First-principles data

| Formula | Symmetry | Case | Method | Strain energy [meV per atom] | Longitudinal stress in uniaxial tension (+) or compression (−) [GPa] |
|---|---|---|---|---|---|
| orthorhombic tridymite (SiO2) | C222_1, #20 | uniaxial ε_[100] = +1.6%, ε_⊥ = 0 | non-SCC DFTB (tight binding) | 0.677 | 0.998 |